| Formula | Symmetry | Theory | Tuned SR EXX fraction [%] | Spread of the Wannier function used for tuning [Å²] |
|---|---|---|---|---|
| SrP₃ | C2/m | an optimally tuned hybrid (PBE-based) | 18.8 | 2.44 |
| RbTlS₄ | P1 | an optimally tuned hybrid (PBE-based) | 29.9 | 2.32 |
| BaGa₂GeS₆ | P1 | an optimally tuned hybrid (PBE-based) | 29.7 | 2.37 |
| ordered LiMg₀.₅Zn₀.₅N | R3m | an optimally tuned hybrid (PBE-based) | 24.1 | 1.61 |
| chalcopyrite AgGaTe₂ | - | an optimally tuned hybrid (PBE-based) | 30.3 | 3.30 |
| SnSeS | P2₁/c | an optimally tuned hybrid (PBE-based) | 30.4 | 2.34 |
| Cs₂NaAsBr₆ | Fm3̄m | an optimally tuned hybrid (PBE-based) | 39.8 | 8.70 |
| pyrite-type ZnSe₂ | - | an optimally tuned hybrid (PBE-based) | 27.0 | 3.11 |